{"formula": "K2SeS", "sg": "P63mc", "xc": "revM06", "calculated direct band gap [eV]": 3.818}
{"formula": "CaZrSe2", "sg": "P63/mmc", "xc": "MS1", "remark": "doubtful: the gap is so narrow that the bands may be inverted", "orientationally averaged effective hole mass (harmonic average) [m₀]": 0.330}
{"formula": "tetragonal ordered Mg₀.₅Zn₀.₅C₂N₂S₂", "sg": "#82", "xc": "r2SCAN+rVV10+SOC", "remark": "doubtful: it relaxed to a cell whose proportions differ from the given one's by over 8%", "ΔHf [eV per atom]": -0.2}
{"formula": "trigonal Hf₃C₂F", "sg": "#164", "case": "at the lattice parameters of Hf₃C₂N", "xc": "r2SCAN-L", "DOS within ~0.2 eV of EF [states/eV per atom]": 0.325}
{"formula": "rhombohedral ordered Sn₀.₈₇₅Si₀.₁₂₅", "sg": "#160", "case": "(112̄0) in-plane biaxial strain of +1.5%", "xc": "GFN1-xTB (tight binding)", "remark": "without LO-TO splitting", "highest-frequency Γ mode without LO–TO splitting [1/cm]": 319}
{"formula": "tetragonal NbGeSe", "sg": "#129", "xc": "rVV10", "remark": "doubtful: the cells may differ in a second way, such as a distortion that only some of them made, so their differences needn't come from the stated change", "atomic volume [Å3/atom]": 19}
{"formula": "LaAgBi2", "sg": "P4/nmm", "xc": "N12", "remark": "doubtful: it relaxed to a cell whose proportions differ from the given one's by over 8%", "DOS within ~0.2 eV of EF [states/eV per atom]": 0.399, "modulus of rigidity (Hill average) [GPa]": 31.54, "modulus of elasticity (Hill average) [GPa]": 80.45, "elastic stiffness constant C11 [GPa]": 99.44, "elastic stiffness constant C12 [GPa]": 46.34, "elastic stiffness constant C13 [GPa]": 44.33}
{"formula": "tetragonal intermetallic LuScTi₄Co₆", "sg": "#139", "xc": "DFT (LDA)", "magnetization M [μ_B/atom]": 0.0}
{"formula": "cubic intermetallic Mn₂CoGa", "sg": "#216", "case": "under biaxial strain of +2.4% in the (111) plane, other dimensions fixed", "xc": "SevenNet-l3i5 (machine-learned potential)", "remark": "without LO-TO splitting", "highest-frequency Γ mode without LO–TO splitting [1/cm]": 219}
{"formula": "rhombohedral PbB₂SnO₆", "sg": "#148", "case": "uniaxial [0001] strain of +3%", "xc": "HSE06+BSE", "Eb^exc of the direct-exciton ground state [eV]": 0.687, "energy of the first bright exciton [eV]": 4.896, "refractive index at 589 nm including excitonic effects": 2.070}
{"formula": "TiZnIn2", "sg": "P4/mmm", "case": "on the lattice of ScZnIn2", "xc": "TPSS", "DOS within ~0.2 eV of EF [states/eV per atom]": 0.415}
{"formula": "rhombohedral ordered Cd₀.₆Hg₀.₄Se₀.₄Te₀.₆", "sg": "#160", "xc": "PET-OMAD-S (machine-learned potential)", "remark": "without LO-TO splitting", "highest-frequency Γ mode without LO–TO splitting [1/cm]": 185}
{"formula": "tetragonal vanadium gallium silicide V₄GaSi", "sg": "#123", "xc": "hybrid DFT (HSE06)", "ΔHf [eV per atom]": -0.4}
{"formula": "InAl3As3P", "sg": "P3m1", "xc": "DFT (r2SCAN)", "ΔHf [eV per atom]": -0.6}
{"formula": "tetragonal cesium magnesium lead selenide Cs₂MgPbSe₄", "sg": "#121", "xc": "DD-RSH-CAM", "calculated bandgap [eV]": 2.8}
{"formula": "triclinic intermetallic Ti₅Ta", "sg": "#2", "xc": "OFR2", "atomic volume [Å3/atom]": 17}
{"formula": "cubic intermetallic Ce₃CoSn", "sg": "#221", "xc": "DFT (r2SCAN)", "remark": "doubtful", "atomic volume [Å3/atom]": 27}
{"formula": "InGaS2", "sg": "R3m", "case": "-1% uniaxial strain along [0001]", "xc": "rVV10", "remark": "without LO-TO splitting", "highest-frequency Γ mode without LO–TO splitting [1/cm]": 316}
{"formula": "orthorhombic zirconium tantalum germanide ZrTa₃Ge₂", "sg": "#42", "xc": "PET-OMat-S (machine-learned potential)", "lowest q = 0 optical phonon frequency ν_opt (minus sign if imaginary) [1/cm]": 84.93}
{"formula": "tetragonal NaAgHgSiTe₄", "sg": "#82", "xc": "DFT (PBEsol)", "remark": "doubtful: two programs disagree under PBEsol", "orientationally averaged effective hole mass (harmonic average) [m₀]": 0.386}
{"formula": "Sr2Ca3Bi2O2", "sg": "P-4m2", "xc": "DFT (r2SCAN)", "effective mass of electrons [m₀]": 0.21}
{"formula": "tetragonal intermetallic WRh₂Cu", "sg": "#139", "xc": "DFT (PBEsol)", "remark": "without LO-TO splitting", "highest-frequency Γ mode without LO–TO splitting [1/cm]": 236}
{"formula": "tetragonal Cd₄SbAsBr₂", "sg": "#82", "xc": "r2SCAN0", "calculated bandgap [eV]": 2.1}
{"formula": "orthorhombic gallium bismuth oxide GaBiO₄", "sg": "#65", "xc": "DFT (PBEsol)", "remark": "without LO-TO splitting", "highest-frequency Γ mode without LO–TO splitting [1/cm]": 675}